(2×1)-reconstructed Si0.5Ge0.5(100) with each dimer atom capped by one H, reaction AsH3 → AsH2* + H* (opening one of the surface's Si-Ge bonds), lateral cell area: 1.22 nm² / r2SCAN+rVV10 (remark: not checked against measurements; one random arrangement of the alloy) / ΔE, separated reactants → adsorbed products -0.44 eV
initially bare monoclinic ZrO2 (-111) surface at a HF coverage of 6.8 nm⁻², removal of one surface atom as ZrF4(g), lateral cell area of 1.33 nm² / HSE06//r2SCAN+rVV10 (remark: not checked against measurements; a rebuilt layer, which a real surface needn't reach; an upper bound) / ΔE_removal at the most favorable site found, with any ligands drawn from the surface 5.58 eV
interstitial hydrogen in amorphous indium gallium zinc oxide (In:Ga:Zn = 1:1:2), site-averaged value / HISS (remark: a learned potential made the glass; not checked against measurements; in r2SCAN it would probably ionise first at some sites) / minimum single-hop migration barrier of H among metal sites, q = -1 0.88 eV
protonolysis reaction IrH(CO)4(g) + CH3OH(g) → Ir(CH3O)(CO)4(g) + H2(g) / ωB97X-D3(BJ) / reacting Ir-H bond length in reactant 1 1.62 Å / Mayer bond order of the first reactant's reacting iridium–hydrogen bond 0.76 / Hirshfeld charge of Ir in the first reactant -0.02 e / length of the reacting H–O bond in the second reactant 0.96 Å / Mayer bond order in reactant 2 of the H–O bond involved in the reaction 0.98
gaseous CFBr3⁺, doublet, rearranged, cation of: tribromofluoromethane / ωB97X-D3(BJ) / zero-point energy 0.262 eV / lowest harmonic frequency 140 cm-1 / maximum harmonic wavenumber ν̃_max 1224 cm-1
CH3CH* dissociation to CH3C* + H* over Si-terminated TiSi(210) (lattice constants b < c < a) / harmonic transition-state theory on rev-vdW-DF2 (remark: this method missed its lab check on barriers) / log10 of the forward rate coefficient in s⁻¹ at 200 °C 4.8 / log10 of the forward rate coefficient in s⁻¹ at 300 °C 6.3 / log10 of the forward rate coefficient in s⁻¹ at 400 °C 7.4 / log10 of the reverse reaction rate per site in s⁻¹ at unit coverages and 300 °C 8.8
diamond-cubic Ge (space group Fd-3m), O on Ge's site, charge -1, 1 unpaired electron, O relaxed off the site, like an interstitial beside a vacancy, no free-carrier scattering, 1e20 defects/cm³ / PBEsol (partly with r2SCAN force constants) + T-matrix and Boltzmann transport (remark: the same calculation in r2SCAN missed its lab check on dopants that give free carriers; leaves out scattering by the defect's spin or reorientation; from a small supercell, whose images affect the defect strongly; the host's gap nearly or wholly closes in this functional; rough, as an atom is too loosely held to be harmonic; the force constants are rough; sensitive to a small gap between the defect's levels) / mean rate of pure mass-difference scattering of phonons by defects at 0.5 THz 0.0083 ns⁻¹ / mean rate of pure mass-difference scattering of phonons by defects at 1 THz 0.14 ns⁻¹ / mean rate of pure mass-difference scattering of phonons by defects at 1.5 THz 0.93 ns⁻¹ / mean rate of pure mass-difference scattering of phonons by defects at 2 THz 5.5 ns⁻¹ / mean rate of pure mass-difference scattering of phonons by defects at 3 THz 28 ns⁻¹ / mean rate of pure mass-difference scattering of phonons by defects at 4 THz 7.0 ns⁻¹
bare amorphous HfO2, etch step *Hf + *OH + HBr(g) → *Hf-Br + H2O(g) (HBr turning OH into H2O; once the site has reacted with 1 HBr), 1.19 nm² cell / transition-state theory on HSE06-D3(BJ)//r2SCAN+rVV10 (remark: not checked against measurements; one patch of a glass that a learned potential made; the barrier may be largely the molecule's release from another site; the products lie above the transition state) / log10 of the rate in s⁻¹ at which a free site reacts over the barrier with the gas at 1 Torr, 250 °C -4.2 / log10 of the rate in s⁻¹ at which a free site reacts over the barrier with the gas at 1 Torr, 600 °C -1.4 / log10(k/s⁻¹) from the adsorbed state at 25 °C -11.3 / log10(k/s⁻¹) from the adsorbed state at 250 °C -1.0 / log10(k/s⁻¹) from the adsorbed state at 600 °C 4.4
COH on Mo(110) / rev-vdW-DF2 / q_ads (Bader) -0.82 e / change in work function due to adsorption of one adsorbate per 1.12 nm² -0.10 eV / top harmonic vibrational frequency of the adsorbed species 3542 cm-1
rhenium (space group P63/mmc, no. 194), 1/3[-12-10](10-10) slip, 2% biaxial tensile strain in the plane / r2SCAN (remark: not checked against measurements) / γ_usf with in-plane atomic positions held fixed and relaxation along the plane normal 1147 mJ/m² / normalised shear displacement at the peak of the γ-line, out-of-plane relaxation only 0.5 / τ_max (relaxed only along the normal) 16.88 GPa
TiSi2 in amorphous form, rapidly cooled from the liquid state / PBEsol (remark: a learned potential made the glass) / density of states at the Fermi energy N(E_F) 0.51 states/(eV atom) / energy above the Fddd crystal 0.282 eV/atom
β-gallium(III) oxide (space group C2/m, no. 12), N_i defect, charge +2, spin 1/2, about C1 symmetry, nucleus: Ga with 6 O at 1.91 to 2.17 Å, 3.28 Å from the atom with the most spin / HSE06 / nuclear quadrupole coupling constant (NQCC) of gallium-69 24.1 MHz / asymmetry parameter η 0.56 / integrated spin magnetization in the atom's Voronoi volume 0.007 electrons / s contribution to the site's PAW-sphere spin magnetisation 0.002 electrons / atomic p spin population ρ_p (PAW sphere) 0.003 electrons / d-orbital spin population in the atom's PAW sphere 0.002 electrons
amorphous TiO2, one He atom, at one cell's bottleneck, centred 1.77 Å from the nearest atom of the undisturbed glass, closest contact He to O 2.03 Å / PBE0-D3(BJ) on r2SCAN+rVV10 geometries (remark: not checked against measurements; a learned potential made the glass; what the saddle joins is unconfirmed; the barrier is only a lower bound for its path) / overall permeation barrier along the optimal minimum-energy path (MEP) through the glass, referenced to the isolated gas species 1.28 eV / diffusion barrier (highest point on the lowest-barrier path through the glass, relative to the lowest-energy site) 1.14 eV
wet-etch step in which aqueous OH⁻ breaks the Y-O bond of the Y2O3 cluster model Y(OH)2(H2O)-OY(OH)2(H2O), microsolvated by 3 additional H2O, c(etchant) = 1 mol/L, bond hydrolysis / LC-ωPBE-D3(BJ)/SMD//B3LYP-D4 (remark: this method missed its lab check; the metal has fewer neighbors than in many solids, so may react far more easily than its film; the metal may hold too few waters; ωB97M-V's barriers on metals are below measured ones; forms with a further bridge, which can be much lower, were left out) / ΔG‡ at 25 °C (maximum rise in G from the reactants or any prior minimum) 31.5 kJ/mol / log10 of the Eyring rate constant per bond (s⁻¹) at 25 °C and 1 M etchant 7.3
charge-compensated Pb-doped tetragonal ZrO2 (P42/nmc) with Pb on 9.38% of cation sites and vacancies on 4.69% of O sites, fully relaxed, single Zr29Pb3O61 SQS / LDA (remark: the same calculation in r2SCAN+rVV10 missed its lab check; the tetragonal cell is distorted, and is tetragonal only on average) / ⟨ε^S⟩, static relative permittivity 38.0 / smallest eigenvalue of the static ε_r tensor at zero strain change 27.7 / ε_2^S (static, ε_1^S ≤ ε_2^S ≤ ε_3^S, principal values) 30.9 / ε_max^S (static, largest principal value) 55.4
second transition state in the aqueous cleavage of the Si-N bond of Si(OH)3-NHSiH3 (a cluster model of silicon nitride) by NH2OH (by its O), 3 further explicit waters, etchant at 1 mol/L, associative path; at this point: H transfer / B3LYP-D4/C-PCM / silicon–nitrogen separation along the bond to the leaving group 1.993 Å / imaginary frequency magnitude 987 cm-1
gas-phase dissociation AlF3(SMe2)⁻ (in loosely held pieces) → AlF3⁻ + Me2S / ωB97M-V//ωB97X-D3(BJ) (remark: not checked against measurements) / D(0 K) 1.30 eV
Pca2₁ Hf0.5Zr0.5O2 with 3.12% La on cation sites and 1.56% F on anion sites, cell and ions relaxed to zero stress, single Zr16Hf15LaO63F SQS cell, single-domain state, 1 along the long axis, 3 along P measured from the fluorite phase / r2SCAN (remark: not checked against measurements) / d33 -2.0 pm/V / d31 -4.3 pm/V / d32 -2.1 pm/V / d15 -3.9 pm/V / d24 7.8 pm/V / thin-film piezoelectric coefficient d33,f along c, substrate-clamped -3.84 pm/V
a-Si3N4 surface bearing 4.3 NH2 groups and 4.3 NH groups per nm², reaction WF6 → WF5* + F* at a full inhibitor layer of acetic acid (bound by AcOH + NH2* → C2H3O2* + NH3; 4.3 per nm²), at a gas pressure of 10 Pa, in a 1.16 nm² simulation cell / transition-state theory on rev-vdW-DF2//r2SCAN+rVV10 (remark: not checked against measurements; its edge-sharing tetrahedra may be unusually reactive; one patch of a glass that a learned potential made; the slab has a lower form; with estimated vibrations) / Arrhenius E_a of the reaction from the adsorbed state at 400 °C 0.40 eV / log10 of the rate constant from the adsorbed state in s⁻¹ at 400 °C 8.8 / log10(k_rev/s⁻¹) at 400 °C 7.6 / log₁₀ of the forward reaction rate per surface site (s⁻¹) at 400 °C, back reaction ignored -0.9
germanium-alloyed rutile TiO2 containing 1 Ge in place of Ti per 8 formula units, (110) thin film strained to match MoO2 in plane, Cm phase, a ≤ b in the ideal rutile setting, single-domain state at 0 K, clamped (constant strain) / PBEsol (remark: the same calculation in r2SCAN+rVV10 missed its lab check; for one orientation of the dopants; the cell is polar, so this may be a frozen ferroelectric's response; undoped rutile TiO2 comes out much too soft) / directionally averaged static relative permittivity ε_r 63.6 / out-of-plane static dielectric constant 71.2 / ε_s along a 55.1 / b-axis static k value 55.1 / c-axis static dielectric constant 80.4
I adatom on free-standing monolayer 2H-WSe2 / HSE06 / maximum stable charge state 0.00 e / lowest stable charge state -1 e
gas-phase reaction MgCp(OEt) → MgCp + OEt / PBE0-D3(BJ) (remark: not checked against measurements) / bond dissociation enthalpy at 298 K 366.5 kJ/mol / ΔS(298 K, 1 bar) for the reaction 154 J/(mol K)
Pca2₁ HfO2 with 6.25% Sr on cation sites, compensated by vacancies on 3.12% of O sites, single-domain (001) epitaxial film at +2% in-plane biaxial strain, single Hf30Sr2O62 SQS, 1 ∥ long axis, 3 ∥ polarization defined relative to the fluorite phase / PBEsol (remark: not checked against measurements) / elastic stiffness coefficient c11 (Voigt notation) 234 GPa / elastic stiffness coefficient c22 (Voigt notation) 319 GPa / elastic stiffness coefficient c33 (Voigt notation) 318 GPa / elastic stiffness coefficient c23 (Voigt notation) 96 GPa / elastic stiffness coefficient c13 (Voigt notation) 71 GPa / elastic stiffness coefficient c12 (Voigt notation) 69 GPa
third transition state in the aqueous cleavage of the Si-Cl bond of SiCl2(OH)-Cl by acid hydrolysis with H3O⁺, 3 further explicit waters, etchant at 1 mol/L, associative path; at this point: Si-Cl breaks / ωB97M-V/SMD//B3LYP-D4 / Wiberg bond order between the central Si and the leaving Cl 0.34 / intrinsic atomic orbital (IAO) charge on the Si center 1.52 e / q_IAO(leaving Cl) -0.69 e
the gas-phase dissociative ionization e⁻ + MoO2I2 → MoOI2⁺ + O + 2 e⁻ / ωB97M-V//ωB97X-D3(BJ) (remark: not checked against measurements) / thermochemical threshold E_th(0 K) 14.52 eV
H2* on Al/Rh-terminated RhAl(110) / optB88-vdW//rev-vdW-DF2 (remark: the same calculation in rev-vdW-DF2 missed its lab check on binding energies) / harmonic ΔG_ads at 200 °C, 10 Pa 0.54 eV / harmonic ΔG_ads at 300 °C, 10 Pa 0.74 eV / harmonic ΔG_ads at 400 °C, 10 Pa 0.93 eV
amorphous InGaZnO_x (In/Ga/Zn molar ratio 1/2/1), In atom (bonded to 5 O; 2.90 Å from the defect) at an O vacancy holding one H (charge -1; as H on metal; the missing O was bonded to 1 In and 2 Ga; nearest metals Ga at 1.9 Å, In at 2.5 Å, Ga at 2.7 Å, In at 3.0 Å and In at 3.6 Å) / r2SCAN (remark: not checked against measurements; a learned potential made the glass; metals trap two of the electrons, and in HSE06 such forms are almost never as stable as charge +1; includes a lasting rearrangement of the glass; without the cell's charged background, about 0.2 eV higher per unit of positive charge; with the core hole its sign may differ) / initial-state contribution to the In 1s binding energy shift from the average over In atoms in the defect-free film 0.64 eV / initial-state contribution to the In 1s binding energy shift, referenced to the same atom with no defect present 0.11 eV
ScCpCl adsorbed on Al/Sc-terminated Al3Sc(111) / r2SCAN+rVV10//rev-vdW-DF2 (remark: the same calculation in rev-vdW-DF2 missed its lab check) / ΔE_form (ref. Sc(s), CH4(g), HCl(g), H2(g)) 1.52 eV
polar orthorhombic (Pca21) HfO2 with Ga on 12.5% of the cation sites and Nb on 12.5% of the cation sites, cell and ions relaxed to zero stress, single Hf24Ga4Nb4O64 SQS cell, single-domain state, 1 along the long axis, 3 along P measured from the fluorite phase / r2SCAN (remark: not checked against measurements) / elastic stiffness coefficient c44 (Voigt notation) 76 GPa / elastic stiffness coefficient c55 (Voigt notation) 43 GPa / elastic stiffness coefficient c66 (Voigt notation) 88 GPa
amorphous In-Ga-Zn oxide (In:Ga:Zn = 1:3:6), Ga atom (neighbours O at 1.78, 1.78 and 1.86 Å; nearest metal Zn at 3.03 Å; 1.82 Å from the defect) with the most spin in its sphere at an O vacancy (charge +1; the missing O was bonded to 1 Ga and 3 Zn; nearest metals Ga at 1.8 Å, Zn at 1.9 Å, Zn at 2.1 Å, Zn at 2.6 Å and Zn at 3.3 Å) / r2SCAN (remark: a learned potential made the glass; this form is never the stable one in HSE06) / atomic s spin population ρ_s in the PAW sphere 0.031 electrons / p-electron spin moment of the atom within its PAW sphere 0.053 electrons / d-orbital spin population in the atom's PAW sphere 0.016 electrons
perovskite SrTiO3 with 1 Ga for Ti and 1 interstitial H in 4 formula units, lowest arrangement found, stress-free, space group Pm, pseudocubic axes a ≤ b ≤ c / PBEsol on r2SCAN+rVV10 geometries (remark: not checked against measurements) / mean Born dynamical charge of gallium in the a direction 4.17 e / mean gallium dynamical effective charge along the b axis 4.44 e / ⟨Z*_cc⟩ of Ga 3.77 e / mean Born dynamical charge of oxygen in the a direction -2.89 e / mean oxygen dynamical effective charge along the b axis -2.86 e / ⟨Z*_cc⟩ of O -2.71 e
dissociative attachment process e + CHFCl → H⁻ + CFCl in the gas phase / PBE0-D3(BJ)//ωB97X-D3(BJ) (remark: not checked against measurements) / thermochemical threshold E_th(0 K) 2.80 eV